Calculated properties

Compound, System, Theory, Remark, Core-level Al 2p3/2 binding-energy shift (relative to the substrate's own line) [eV], Initial-state part of the Al 2p3/2 shift (relative to the substrate's own line) [eV], Final-state (screening) part of the Al 2p3/2 shift (relative to the substrate's own line) [eV]
hydroxylated (1-102)-oriented α-Al2O3 slab with 4.1 singly coordinated and 4.1 bridging OH groups per nm², "surface Al atom (bonded to 5 O, and to F of the adsorbate; 1.6 Å below the adsorbate-free surface's top heavy atom) beside reacted HF (split into F (on Al) and H (on O)), coverage = 0.82/nm2", r2SCAN ΔSCF on r2SCAN+rVV10 geometries, "its lab check passed, but had no case like this; other products may be lower", 0.38, 0.06, 0.32